* clean monoclinic HfO$_{2}$(001) slab, surface Hf atom (bonded to 6 O, and to F of the adsorbate; 1.1 Å below the adsorbate-free surface's top heavy atom; Hf-O 1.92 to 2.62 Å, Hf-adsorbate F 2.31 Å) beside reacted hexafluorobutadiene (split into C4F4 (on Hf and O) and 2 × F (on Hf)), coverage 0.95 per nm²: PBEsol ΔSCF on r2SCAN+rVV10 geometries (remark: its lab check passed, but had no case like this; the surface is metastable, as it has a lower form; other products may be lower; less sure for a transition metal in a compound) binding energy offset of the hafnium 4f7/2 photoemission peak from the substrate's own peak 0.20 eV